{"formula": "Sc2LiAgTe4", "sg": "Ima2", "xc": "HSE06", "electron effective mass [m₀]": 0.57}
{"formula": "Mg2Cu3Si", "sg": "R-3m", "xc": "PET-OMat-S (machine-learned potential)", "volume per atom [Å³ per atom]": 14.4}
{"formula": "YAu4Mg2", "sg": "I4/mmm", "xc": "PBEsol", "volume per atom [Å³ per atom]": 18.9}
{"formula": "CaAg6Si2", "sg": "P4/mmm", "xc": "PBEsol", "heat of formation [eV atom⁻¹]": -0.18}